Computed values

single C atom on a freestanding 1H-MoS2 monolayer with one S vacancy in the top surface, at the saddle point for passage through the sheet
functional: HSE06-D3(BJ) on r²SCAN+rVV10 geometries
remark: bonds of the sheet break open; new bonds form within the sheet
calculated HOMO–LUMO gap at the Γ point in a periodic sheet of 80 atoms: 1.06 eV

one H2 molecule on free-standing monolayer 1H-MoS2 with two neighbouring S vacancies in the upper face, in its physisorption well on the upper side
functional: r²SCAN+rVV10
remark: the molecule can also react with the sheet
calculated HOMO–LUMO gap at the Γ point in a periodic sheet of 79 atoms: 1.05 eV

single HF molecule on a pristine free-standing InSe monolayer, in the van der Waals well
functional: HSE06-D3(BJ) on r²SCAN+rVV10 geometries
calculated HOMO–LUMO gap at the Γ point in a periodic sheet of 64 atoms: 2.51 eV

one CO molecule on free-standing monolayer h-BN with a 13-atom hole of the three rings about one B, singly H-terminated at all 9 rim atoms, in the van der Waals well
functional: r²SCAN+rVV10
calculated HOMO–LUMO gap at the Γ point in a periodic sheet of 92 atoms: 3.26 eV

one Ne atom on free-standing monolayer 1H-MoS2 with two neighbouring S vacancies in the upper face, at the top-side physisorption well
functional: HSE06-D3(BJ) on r²SCAN+rVV10 geometries
calculated HOMO–LUMO gap at the Γ point in a periodic sheet of 79 atoms: 1.47 eV